tetragonal Pd7AuSb2 (No. 139) / r2SCAN meta-GGA / absorption of a small sphere in water (400 to 700 nm) 20 μm²/μm³ / absorption of a small sphere in water (700 to 1350 nm) 5.3 μm²/μm³
monoclinic ZrTi2Ga (No. 10) / r2SCAN meta-GGA / absorption of a small sphere in water (400 to 700 nm) 12 μm²/μm³ / absorption of a small sphere in water (700 to 1350 nm) 4.6 μm²/μm³
orthorhombic ordered Mg1.5Zn4.5Al (No. 71) / r2SCAN meta-GGA / absorption of a small sphere in water (400 to 700 nm) 6.6 μm²/μm³ / absorption of a small sphere in water (700 to 1350 nm) 2.7 μm²/μm³
ScMgZr2N (P4/mmm) / r2SCAN meta-GGA / absorption of a small sphere in water (400 to 700 nm) 16 μm²/μm³ / absorption of a small sphere in water (700 to 1350 nm) 5.6 μm²/μm³